First-principles data

crystal & space group & system & method & result \\
\hline
trigonal In$_{2}$NSb & P3m1 & - & r2SCAN & lattice parameter a 3.496 Å; unit-cell parameter c 17.01 Å; calculated density 6.740 g/cc; mean nearest-neighbor separation 2.492 Å \\
Hf5Zr3N8 & P2/m & -1.5% biaxial strain in the (001) plane & PBEsol & near-Fermi-level density of states (DOS, window half-width ≈ 0.4 eV) 0.279 states/eV per atom; ΔE vs. the undeformed cell 8.382 meV atom⁻¹; average in-plane stress (σ$_{xx}$ + σ$_{yy}$)/2 (tensile > 0) -7.707 GPa \\
tetragonal CuAlOSe & P4/nmm & at a pressure of 2 GPa & r2SCAN+rVV10 & lattice parameter a 3.494 Å; unit-cell parameter c 8.646 Å; calculated density 5.835 g/cc; mean nearest-neighbor separation 2.199 Å; shortest bond length from Al to its first coordination sphere 1.923 Å; maximum distance from Al to its first-shell neighbors 1.923 Å \\
orthorhombic SnClF$_{3}$ & Cmcm & at a pressure of 3 GPa & r2SCAN & directionally averaged hole effective mass (harmonic mean) 3.188 mₑ \\